DFT results

compound & case & theory & remark & solute-to-nearest-Cu distance for the Sc solute [Å] & atoms-in-molecules (AIM) charge of the Sc solute atom [e] & atomic volume of the Sc solute (Voronoi) [Å3] \\
\hline
Sc solute at the Cu(111)∥bcc-Ta(110) CSL interface & minimum-energy site, one solute / 0.78 nm², 14:10 surface supercell match, θ = 10.2°, Ta strains 3.1% and -2.7% & r²SCAN & an idealized interface, with no sites tried inside the Ta & 2.58 & 1.52 & 13.2 \\